DFT results

hexagonal AuGe₂In₃Yb₃ (P6̄2m), (101̄0) surface, 18.9 Å film / GAM (remark: doubtful: it includes the strain energy of another functional's geometry) / surface energy per unit area 0.64 J/m^2
hexagonal Ca₅Pb₃ (P6₃/mcm), (101̄1) surface, 10.4 Å film / PET-OMat-S (machine-learned potential) / surface energy per unit area 0.49 J/m^2
tetragonal GaY₃Zn₂ (P4/mmm), (110) surface, 9.9 Å film / WC (remark: doubtful: it includes the strain energy of another functional's geometry) / surface energy per unit area 1.35 J/m^2
monoclinic Ag₂Ba₃Sn₂ (C2/m), (010) surface, 9.9 Å film / HSE (remark: doubtful: it includes the strain energy of another functional's geometry) / surface energy per unit area 0.58 J/m^2
monoclinic PtSeTe (P2₁/m), (010) surface, 7.8 Å film / GGA-PBEsol / surface energy per unit area 0.97 J/m^2
orthorhombic C₃GeSi₃Sn (Amm2), (010) surface, 10.3 Å film / optPBE-vdW (remark: doubtful: it includes the strain energy of another functional's geometry) / surface energy per unit area 1.42 J/m^2
TiPdSi (Pnma), (110) surface, 4.8 Å film / PET-OMAD-S (machine-learned potential) / surface energy per unit area 2.16 J/m^2
orthorhombic AgAu₅Sc₆ (Cmmm), (010) surface, 21.5 Å film / r2SCAN+SOC (remark: doubtful: it includes the strain energy of another functional's geometry) / surface energy per unit area 1.20 J/m^2
Pd3In2Sb (Cmcm), (100) surface, 12.2 Å film / r²SCAN / surface energy per unit area 1.07 J/m^2
tetragonal CaInMg (P4/nmm), (100) surface, 17.8 Å film / r2SCAN+SOC / surface energy per unit area 0.80 J/m^2
monoclinic Ba₃Cu₂Si₄ (C2/m), (001) surface, 8.7 Å film / LDA / surface energy per unit area 1.09 J/m^2
trigonal Ni₂Rh₇ (P3̄1m), (0001) surface, 12.8 Å film / HSE (remark: doubtful: it includes the strain energy of another functional's geometry) / surface energy per unit area 1.41 J/m^2
hexagonal CuMg₅ (P6̄2m), (101̄0) surface, 4.6 Å film / LDA (remark: doubtful: it includes the strain energy of another functional's geometry) / surface energy per unit area 0.87 J/m^2
tetragonal ClNiO₃Sr₂ (P4/nmm), (100) surface, 9.5 Å film / HSE (remark: doubtful: it includes the strain energy of another functional's geometry) / surface energy per unit area 0.76 J/m^2
tetragonal Mo₄NiTa₅ (P4/mmm), (110) surface, 9.0 Å film / HSE12s (remark: doubtful: it includes the strain energy of another functional's geometry) / surface energy per unit area 2.86 J/m^2
trigonal AuBiNiSn (P3m1), (112̄0) surface, 4.2 Å film / MACE-MPA-0 (machine-learned potential) / surface energy per unit area 0.54 J/m^2
tetragonal CuGe₂O₇Sr₂ (P4̄2₁m), (100) surface, 4.1 Å film / r²SCAN / surface energy per unit area 0.92 J/m^2
monoclinic BaLa₂O₆Sn (P2₁/c), (001) surface, 17.4 Å film / r²SCAN / surface energy per unit area 1.23 J/m^2
rutile O₂Sn (P4₂/mnm), (101) surface, 10.7 Å film / LDA (remark: doubtful: it includes the strain energy of another functional's geometry) / surface energy per unit area 1.88 J/m^2
rhombohedral AuPd₂Sn₄ (R3̄m), (101̄1) surface, 11.2 Å film / r2SCAN+SOC (remark: doubtful: it includes the strain energy of another functional's geometry) / surface energy per unit area 0.66 J/m^2
scheelite-type NaO₄Re, (001) surface, 11.5 Å film / GGA-PBEsol / surface energy per unit area 0.19 J/m^2
tetragonal IrLaRhSb₂ (P4/nmm), (100) surface, 6.8 Å film / HSE (remark: doubtful: it includes the strain energy of another functional's geometry) / surface energy per unit area 1.07 J/m^2
Ta5Pt (Cmmm), (100) surface, 10.0 Å film / r2SCAN+SOC (remark: doubtful: it includes the strain energy of another functional's geometry) / surface energy per unit area 3.04 J/m^2
orthorhombic FeZn₂ (Cmcm), (001) surface, 4.2 Å film / SevenNet-l3i5 (machine-learned potential) / surface energy per unit area 1.14 J/m^2
tetragonal BaCuFSe (P4/nmm), (100) surface, 8.3 Å film / HISS+SOC (remark: doubtful: it includes the strain energy of another functional's geometry) / surface energy per unit area 0.48 J/m^2
tetragonal Cu₃O₆Sr₂Y (P4/mmm), (101) surface, 3.6 Å film / HSE (remark: doubtful: it includes the strain energy of another functional's geometry) / surface energy per unit area 0.86 J/m^2
orthorhombic C₄NZr₅ (Immm), (010) surface, 9.3 Å film / r2SCAN+D3(BJ)-ATM / surface energy per unit area 1.91 J/m^2
monoclinic InMoO₄ (P2₁/c), (001) surface, 3.6 Å film / GGA-PBEsol / surface energy per unit area 0.75 J/m^2
orthorhombic ordered Cs₀.₅K₀.₅C (Pnma), (010) surface, 14.6 Å film / HSE / surface energy per unit area 0.25 J/m^2
half-Heusler GeNiTi, (110) surface, 11.9 Å film / OFR2 (remark: doubtful: it includes the strain energy of another functional's geometry) / surface energy per unit area 2.39 J/m^2
tetragonal Al₄CuTi₅ (P4/mmm), (101) surface, 8.3 Å film / LDA (remark: doubtful: it includes the strain energy of another functional's geometry) / surface energy per unit area 2.46 J/m^2
tetragonal Au₃In₄Sn₂ (I4̄m2), (100) surface, 4.6 Å film / HSE (remark: doubtful: it includes the strain energy of another functional's geometry) / surface energy per unit area 0.60 J/m^2